Simulation summary

compound; symmetry; method; remark; alloy formation enthalpy from the R3m parent compounds SrLaPSe and SrLaPTe [meV atom⁻¹]
La3 P3 Se2 Sr3 Te1; Cm; HSE06; doubtful: it includes the strain energy of another functional's geometry; 8.470